At the PW6B95-D3(BJ)//ωB97X-D3(BJ) level, the gas-phase reaction CrO₂Cl₂ + CH₃OH → CrO₂(CH₃O)Cl + HCl (remark: the same calculation in ωB97M-V missed its lab check on transition metals' reaction enthalpies) shows a H(products) − H(reactants) at 298 K of -4.5 kJ mol⁻¹.
According to PW6B95-D3(BJ)//ωB97X-D3(BJ), the gas-phase reaction Al(C₂H₅)₂F + HF → Al(C₂H₅)F₂ + C₂H₆ has a H(products) − H(reactants) at 298 K of -197.4 kJ mol⁻¹.
According to r2SCAN-D4//ωB97X-D3(BJ), the gas-phase reaction Si(OCH₃)₄ + PH₃ → CH₃OSi(OCH₃)(PH₂)OCH₃ + CH₃OH has a H(products) − H(reactants) at 298 K of 103.7 kJ mol⁻¹.
At the PW6B95-D3(BJ)//ωB97X-D3(BJ) level, the gas-phase proton-transfer ligand exchange between CuI and CH₃CH(CH₃)OH forming Cu(CH₃CH(CH₃)O) + HI (remark: the same calculation in ωB97M-V missed its lab check on transition metals' reaction enthalpies) shows a H(products) − H(reactants) at 298 K of 164.2 kJ mol⁻¹.
According to r2SCAN-D4//ωB97X-D3(BJ), the gas-phase protolysis Rh(NH2)Cl2 + NH3 → Rh(NH2)2Cl + HCl (remark: the same calculation in ωB97M-V missed its lab check on transition metals' reaction enthalpies) has a H(products) − H(reactants) at 298 K of 28.6 kJ mol⁻¹.
At the r2SCAN-D4//ωB97X-D3(BJ) level, the gas-phase reaction WO(OH)₂F₂ + H₂O → WO(OH)₃F + HF (remark: the same calculation in ωB97M-V missed its lab check on transition metals' reaction enthalpies) shows a H(products) − H(reactants) at 298 K of 31.4 kJ mol⁻¹.
According to r2SCAN-D4//ωB97X-D3(BJ), the gas-phase abstraction Ru(Me-amd)2(CO)2 + CH3 → Ru(CH3NC(CH3)NCH2)(Me-amd)(CO)2 + CH4 (Me-amd: N,N'-dimethylacetamidinate) (remark: the same calculation in ωB97M-V missed its lab check on transition metals' reaction enthalpies) has a H(products) − H(reactants) at 298 K of -86.6 kJ mol⁻¹.
At the CCSD(T)//ωB97X-D3(BJ) level, the gas-phase ligand exchange ZrH3Cl + BH3 → ZrH4 + BH2Cl (remark: not checked against measurements) shows a H(products) − H(reactants) at 298 K of 131.7 kJ mol⁻¹.
At the PBE0-D3(BJ)//ωB97X-D3(BJ) level, the gas-phase reaction Ga(CH₃)(OH)₂ + H₂O → Ga(OH)₃ + CH₄ shows a H(products) − H(reactants) at 298 K of -52.8 kJ mol⁻¹.
According to PW6B95-D3(BJ)//ωB97X-D3(BJ), the gas-phase ligand exchange Ta(CH3)3Cl2 + GeH4 → TaH(CH3)3Cl + GeH3Cl (remark: not checked against measurements) has a H(products) − H(reactants) at 298 K of 117.9 kJ mol⁻¹.
At the r2SCAN-D4//ωB97X-D3(BJ) level, the gas-phase reaction between YCl₃ and SiCl₂ yielding the insertion product Y(SiCl₃)Cl₂ (remark: the same calculation in ωB97M-V missed its lab check on transition metals' reaction enthalpies; a species has a lower isomer; the bond is only partly broken in the product) shows a H(products) − H(reactants) at 298 K of -94.7 kJ mol⁻¹.
According to PW6B95-D3(BJ)//ωB97X-D3(BJ), the gas-phase ligand exchange Mo((CH3)3CN)2(N(CH3)2)2 + SiH(CH3)3 → MoH((CH3)3CN)2(N(CH3)2) + Si(CH3)3(N(CH3)2) (remark: not checked against measurements) has a H(products) − H(reactants) at 298 K of 2.5 kJ mol⁻¹.
At the PBE0-D3(BJ)//ωB97X-D3(BJ) level, the formation of Pt(N(CH₃)₂)F₅ and SiH₃F from PtF₆ and SiH₃N(CH₃)₂ by gas-phase ligand exchange (remark: not checked against measurements; spin-contaminated; a species has a lower, rearranged form; strong spin-orbit coupling is left out) shows a H(products) − H(reactants) at 298 K of -379.8 kJ mol⁻¹.
At the PBE0-D3(BJ)//ωB97X-D3(BJ) level, the gas-phase silylation Ru(acac)2(CO)2 + SiH2Cl2 → Ru(SiHCl2)(acac)(CO)2 + Hacac (Hacac: acetylacetone (enol), acac: acetylacetonate) (remark: not checked against measurements) shows a H(products) − H(reactants) at 298 K of -34.3 kJ mol⁻¹.
According to r2SCAN-D4//ωB97X-D3(BJ), the gas-phase silylation RuOF4 + SiHCl3 → RuO(SiCl3)F3 + HF (remark: not checked against measurements; a species has a lower, rearranged form) has a H(products) − H(reactants) at 298 K of -62.8 kJ mol⁻¹.
According to PBE0-D3(BJ)//ωB97X-D3(BJ), the gas-phase protolysis TaCl5 + PH3 → Ta(PH2)Cl4 + HCl (remark: the same calculation in ωB97M-V missed its lab check on transition metals' reaction enthalpies) has a H(products) − H(reactants) at 298 K of 76.7 kJ mol⁻¹.